Computed values

According to DFT-r2SCAN, undissociated screw dislocation with interstitial Hf at its core, in cubic Si (Fd-3m, no. 227) (Burgers vector 1/2⟨110⟩, line along ⟨110⟩, core structure: glide set, reconstructed with a double period, one defect per 15.4 Å of line) has a distance from Hf to its nearest atom (in the bulk, charge +1) of 2.51 Å, a Löwdin charge of Hf (in the bulk, charge +1) of 0.06 e and a Hirshfeld moment of Hf (in the bulk, charge +1) of 0.80 μB.